interstitial H near the interface of amorphous ZrO2 on amorphous Al2O3, 1.4 Å into the amorphous Al2O3 from interface 2, bonded to 1 O at charge +1, bonded to 1 Zr at charge -1 by r2SCAN meta-GGA (remark: one site in one model; one charge is only metastable; includes a wider rearrangement of the stack; the H stays a proton, with its electrons on the stack's own atoms; its depth differs with its charge; the same calculation in HSE06 missed its lab check) => (+1/0) charge transition level above the VBM of amorphous ZrO2 4.09 eV